Computed values

crystal & symmetry & theory & calculated band-gap energy [eV] \\
\hline
Ag2ZnGa & Cmmm & PBEsol+SOC & 0.00 \\
CaMg7O8 & P3m1 & hybrid DFT (HSE06) & 4.94 \\
ZrTe2 & R-3m & hybrid DFT (HSE06) & 0.00 \\
Pb3Zn2Te5 & I-4m2 & hybrid DFT (HSE06) & 0.72 \\